Simulation summary

Crystal	Space group	System	Theory	Result
MgPtCuTl	F-43m	-	PBEsol+SOC	lowest Γ-point phonon frequency excluding acoustic modes (imaginary reported as negative) 76.37 1/cm
K₂CaCl₄	C2/m, No. 12	+2% biaxial strain in the (010) plane	HSE06+BSE	ground-state direct-exciton binding energy 1.085 eV; EX (lowest bright state) 5.325 eV; n at 589 nm including e–h interaction 1.744
ordered MoSi₀.₅Ge₀.₅	Cmmm, No. 65	-	HSE06	calculated band gap Eg 0.00 eV
TiTe3	P21/m	-	r2SCAN+D3(BJ)	mean atomic volume 27.1 Å³ per atom